First-principles data

| crystal | space group | case | method | remark | result |
|---|---|---|---|---|---|
| Sr4ON | P2/m | (001) surface | DFT-r2SCAN | on (001), with the saddle 0.19 eV below the gas | ΔE‡_diss from NH3(g) (r²SCAN) 0.00 eV |
| monoclinic Hf2NbMo2C4H | C2/m, #12 | (010) surface plane | DFT-r2SCAN | on (010), N next to Hf, H to Hf and Mo | ΔE‡_diss from NH3(g) (r²SCAN) 0.10 eV; NH3 dissociation barrier relative to the adsorbed molecule at the r2SCAN level 1.12 eV; DFT-r2SCAN transition-state energy for bond cleavage in NH3 0.1 eV |
| HfTi5C4N2 | P3m1 | (01-14) surface | DFT-r2SCAN | on the first side of (01−14), with the saddle 0.23 eV below the gas | ΔE‡_diss from NH3(g) (r²SCAN) 0.00 eV |
| Hf5C3N2 | R-3m | (10-110) surface | DFT-r2SCAN | on (1 0 −1 10), with the saddle 0.16 eV below the gas | ΔE‡_diss from NH3(g) (r²SCAN) 0.00 eV |
| orthorhombic C2OSr2 | Pnma, #62 | (001) surface plane | the study of a molecule's splitting in DFT (r2SCAN, on a path from the gas that only a learned potential relaxed) | on (001) | ΔE‡_diss from NH3(g) (r²SCAN) 0.00 eV |
| cubic BiGe3Th4 | Pm-3m, #221 | (100) surface plane | DFT-r2SCAN | on the ThGe side of (100), with the saddle 0.16 eV below the gas | ΔE‡_diss from NH3(g) (r²SCAN) 0.00 eV |
| tetragonal GaS4ThY4 | I4/m, #87 | (310) surface plane | DFT-r2SCAN | on (310), with the saddle 0.08 eV below the gas | ΔE‡_diss from NH3(g) (r²SCAN) 0.00 eV |
| tetragonal Nb5C4H | I4/m, #87 | (001) surface plane | DFT-r2SCAN | on (001), N next to Nb, H to C and Nb | ΔE‡_diss from NH3(g) (r²SCAN) 0.40 eV; NH3 dissociation barrier relative to the adsorbed molecule at the r2SCAN level 1.38 eV; DFT-r2SCAN transition-state energy for bond cleavage in NH3 0.4 eV |
| trigonal C6Hf5Ti | P-3m1, #164 | (01-14) surface plane | DFT-r2SCAN | on (01−14), with the saddle 0.04 eV below the gas | ΔE‡_diss from NH3(g) (r²SCAN) 0.00 eV |
| Nd4SnBiON | Pmn21 | (010) surface | DFT-r2SCAN | on (010), with the saddle 0.35 eV below the gas | ΔE‡_diss from NH3(g) (r²SCAN) 0.00 eV |
| Al4SiAs2Te | I-4 | (110) surface | DFT-r2SCAN | on (110), with the saddle 1.08 eV below the gas | ΔE‡_diss from NH3(g) (r²SCAN) 0.00 eV |
| tetragonal AlHfNi14 | P4/mmm, #123 | (101) surface plane | DFT-r2SCAN | on the HfNi7 side of (101), with the saddle 0.60 eV below the gas | ΔE‡_diss from NH3(g) (r²SCAN) 0.00 eV |
| tetragonal As4Mo5 | I4/m, #87 | (110) surface plane | DFT-r2SCAN | on (110), next to Mo | ΔE‡_diss from NH3(g) (r²SCAN) 0.75 eV; DFT-r2SCAN transition-state energy for bond cleavage in NH3 0.75 eV; DFT-r2SCAN energy of side-by-side NH3 dissociation products 0.18 eV |
| cubic K2O3Sn2 | I2_13, #199 | (201) surface plane | DFT-r2SCAN | on (201), with the saddle 1.14 eV below the gas | ΔE‡_diss from NH3(g) (r²SCAN) 0.00 eV |
| tetragonal HfNi14Si | P4/mmm, #123 | (101) surface plane | DFT-r2SCAN | on the HfNi7 side of (101), with the saddle 0.65 eV below the gas | ΔE‡_diss from NH3(g) (r²SCAN) 0.00 eV |
| cubic Ca6O2PbSi | Fm-3m, #225 | (110) surface plane | DFT-r2SCAN | on (110), with the saddle 0.41 eV below the gas | ΔE‡_diss from NH3(g) (r²SCAN) 0.00 eV |
| orthorhombic C4Hf3U | Pmmm, #47 | (201) surface plane | DFT-r2SCAN | on (201), with the saddle 0.06 eV below the gas | ΔE‡_diss from NH3(g) (r²SCAN) 0.00 eV |
| monoclinic NiTe3Y4 | P2/c, #13 | (121) surface plane | DFT-r2SCAN | on (121), with the saddle 0.41 eV below the gas | ΔE‡_diss from NH3(g) (r²SCAN) 0.00 eV |
| Ba3SrGe2 | P-62m | (10-10) surface | DFT-r2SCAN | on (10−10), with the saddle 0.17 eV below the gas | ΔE‡_diss from NH3(g) (r²SCAN) 0.00 eV |
| orthorhombic GaS2Y3 | Immm, #71 | (001) surface plane | DFT-r2SCAN | on (001), N next to Y, H to Ga and Y | ΔE‡_diss from NH3(g) (r²SCAN) 0.02 eV; NH3 dissociation barrier relative to the adsorbed molecule at the r2SCAN level 1.00 eV; DFT-r2SCAN transition-state energy for bond cleavage in NH3 0.02 eV; DFT-r2SCAN energy of side-by-side NH3 dissociation products -0.77 eV |
| orthorhombic Cu6Ga6Y | Immm, #71 | (001) surface plane | DFT-r2SCAN | on the YCu2Ga2 side of (001), with the saddle 0.07 eV below the gas | ΔE‡_diss from NH3(g) (r²SCAN) 0.00 eV |
| hexagonal AsSc | P6_3/mmc, #194 | (10-10) surface plane | DFT-r2SCAN | on (10−10), N next to Sc, H to As and Sc | ΔE‡_diss from NH3(g) (r²SCAN) 0.23 eV; NH3 dissociation barrier relative to the adsorbed molecule at the r2SCAN level 1.28 eV; DFT-r2SCAN transition-state energy for bond cleavage in NH3 0.23 eV |
| monoclinic Ba3Si2Sr | P2_1/m, #11 | (100) surface plane | DFT-r2SCAN | on (100), with the saddle 0.08 eV below the gas | ΔE‡_diss from NH3(g) (r²SCAN) 0.00 eV |
| orthorhombic CoLaSn2 | Cmcm, #63 | (110) surface plane | DFT-r2SCAN | on (110), N next to La, H to La and Sn | ΔE‡_diss from NH3(g) (r²SCAN) 0.08 eV; NH3 dissociation barrier relative to the adsorbed molecule at the r2SCAN level 0.92 eV; DFT-r2SCAN transition-state energy for bond cleavage in NH3 0.08 eV; DFT-r2SCAN energy of side-by-side NH3 dissociation products -0.82 eV |
| orthorhombic Mn4Nb2Si5 | Ibam, #72 | (100) surface plane | DFT-r2SCAN | on (100), N next to Mn, H to Nb | ΔE‡_diss from NH3(g) (r²SCAN) 0.06 eV; NH3 dissociation barrier relative to the adsorbed molecule at the r2SCAN level 1.24 eV; DFT-r2SCAN transition-state energy for bond cleavage in NH3 0.06 eV |